compound & space group & system & method & remark & result & experimental value \\
\hline
Bi2CuFeO6 & R3 & neutral bismuth vacancy defect (Vac_{Bi}) (site 2 of 2), 40-atom host supercell & HSE & not the ground state; doubtful & calculated energy of the lowest unoccupied state relative to the highest occupied state 0.000 eV; total magnetization of the cell 11 μB; largest local spin magnetic moment μ_spin 3.512 μB & - \\
RuTa2ZrBa4O12 & R-3m & - & GGA-PBEsol & doubtful: the cell and its end members may not have kept one structure & mixing energy relative to Ba4ZrRu3O12 and Ba4ZrTa3O12 in the R-3m structure -118.0 meV atom⁻¹ & - \\
InZnLaCa & F-43m & gallium substituting for indium (Ga_{In}), on 1 of 8 sublattice sites & r2SCAN+SOC & doubtful: it includes the strain energy of another functional's geometry & energy of substitution 0.03 eV & - \\
CrLa3O & Pm-3m & - & GGA-PBEsol & - & average volume per atom 24.5 Å³ per atom & - \\
MoV2Te6 & C2/m & - & HSE06+D3(BJ) & - & calculated band gap E_g 0.00 eV & - \\
Ni2Se3S & C2/m & sheet, 2-layer slab & LDA & - & WF 5.08 eV & - \\
GaTi3C (100) surface & P4/mbm & thickness t = 11.6 Å & mBEEF & - & calculated band gap E_g 0.00 eV & - \\
In3Sc9O2 & P-3m1 & sulfur substituting for oxygen (S_{O}), on 1 of 4 sublattice sites & HSE & - & density of states N(E) averaged over approximately E_F ± 0.4 eV 0.736 states/eV per atom & - \\
Cu2CaSr2 & P4/mbm & neutral boron at an interstitial site (B_{i}), 30-atom host supercell & r²SCAN & - & density of states N(E) averaged over approximately E_F ± 0.4 eV 0.648 states/eV per atom & - \\
Ti3Pt2NiSi3 & Imm2 & (100) surface, 8.1 Å film & GGA-PBEsol & - & calculated band gap E_g 0.00 eV & - \\
Ga2RhSr6 & P-62m & - & GGA-PBEsol & - & E_f -0.23 eV per atom & - \\
AgHS & C2/m & neutral O interstitial, 24-atom cell, from the pure elements & SCAN & doubtful: it includes the strain energy of another functional's geometry & formation enthalpy -0.77 eV & - \\
Mg4CaBa5 (101) surface & P4/mmm & thickness t = 4.2 Å & r2SCAN+SOC & - & WF 2.63 eV & - \\
La6Ag5Al & - & (010) film, about 8 Å thick ({110} on the underlying cubic axes), with Mg for the outermost Ag & HSE12s & doubtful & density of states N(E) averaged over approximately E_F ± 0.2 eV 1.006 states/eV per atom & - \\
Ge8S3Te5 & Cm & neutral tellurium vacancy defect (Vac_{Te}) (site 3 of 3), 32-atom host supercell & r2SCAN0 & doubtful & calculated largest energy gap near the Fermi level 1.368 eV; calculated energy of the lowest unoccupied state relative to the highest occupied state 1.368 eV & - \\
Ga5P3As2 (010) surface & Cm & thickness t = 5.9 Å & HSE & doubtful: two programs disagree under PBEsol & calculated smallest valence-to-conduction band gap at the same k-point 1.467 eV & GaP0.6As0.4 (alloy, F-43m): smallest direct gap = 2.16 eV (polycrystal, 1e+17 carriers per cm³, 300 K, electroreflectance) \\
WNbSi3C5 & P3m1 & neutral niobium vacancy defect (Vac_{Nb}), 40-atom host supercell & r²SCAN & - & density of states N(E) averaged over approximately E_F ± 0.4 eV 0.228 states/eV per atom & - \\
Mo2ZrN3 & P63/mcm & neutral molybdenum vacancy defect (Vac_{Mo}), 36-atom host supercell & r²SCAN & - & density of states N(E) averaged over approximately E_F ± 0.4 eV 0.383 states/eV per atom & - \\
Sn4Ge5Si7 & Cm & P substituting for Si (site 1 of 7), 1 in 14 & r2SCAN+rVV10 & - & density of states N(E) averaged over approximately E_F ± 0.4 eV 0.161 states/eV per atom & - \\
Al4NiCo3 & P4/mmm & - & PBEsol+U & - & density of states N(E) averaged over approximately E_F ± 0.4 eV 0.362 states/eV per atom; degree of spin polarisation around E_F -1.15 %; largest local spin magnetic moment μ_spin 0.995 μB & - \\
NiAs-type AlP & P63/mmc & molybdenum substituting for aluminum (Mo_{Al}), on 1 of 24 sublattice sites & PBEsol+DMFT & - & largest screened d-shell local moment in the paramagnetic phase 1.871 μB; largest equal-time local magnetic moment of any d shell 2.410 μB & - \\
GaPu3 (311) surface & Pm-3m & thickness t = 8.0 Å & r²SCAN & not the ground state & WF 2.90 eV & - \\
Mo4W2TaTi2 (100) surface & C2/m & thickness t = 12.7 Å & rVV10 & - & density of states N(E) averaged over approximately E_F ± 0.2 eV 0.906 states/eV per atom & - \\
La6ZnIn & I4/mmm & - & GGA-PBEsol & - & density of states N(E) averaged over approximately E_F ± 0.2 eV 1.201 states/eV per atom; G_VRH 18.58 GPa; VRH-averaged elastic modulus E 47.30 GPa; single-crystal elastic constant C11 56.36 GPa; single-crystal elastic constant C12 15.58 GPa; single-crystal elastic constant C13 31.48 GPa & - \\
Al2W2MoTa3 & I4mm & - & OFR2 & - & density of states N(E) averaged over approximately E_F ± 0.4 eV 0.717 states/eV per atom; mixing energy relative to Ta2WAl and Mo2WAl in the P4/mmm structure 18.42 meV atom⁻¹ & - \\
PtLu2 (001) surface & Pnma & thickness t = 12.7 Å & HSE & doubtful: it includes the strain energy of another functional's geometry & surface energy γ 1.12 J/m^2 & - \\
CdNiF6 & R-3 & zinc substituting for cadmium (Zn_{Cd}), on 1 of 4 sublattice sites & r²SCAN & doubtful: two programs disagree under PBEsol & reflectivity at 589 nm 21.89 %; n(589 nm) 2.735; optical extinction coefficient at a wavelength of 589 nm 0.239 & - \\
CuAgBaSb2 & P4/nmm & - & optB88-vdW & - & density of states N(E) averaged over approximately E_F ± 0.2 eV 0.377 states/eV per atom & - \\
SnLaMg2Ge (100) surface & I4mm & thickness t = 13.2 Å & MS-PBEl & - & WF 3.60 eV & - \\
YAg8 & I4/mmm & - & HSE & - & calculated band gap E_g 0.00 eV & - \\
NaCsSe & P4/nmm & neutral selenium self-interstitial (Se_{i}), 24-atom cell, μ_i = μ_i(pure element) & HSE & doubtful: it includes the strain energy of another functional's geometry & formation enthalpy 0.58 eV & - \\
MoNbZr & Imma & tungsten substituting for molybdenum (W_{Mo}), x_W = 8.33% & r²SCAN & - & density of states N(E) averaged over approximately E_F ± 0.4 eV 1.051 states/eV per atom & - \\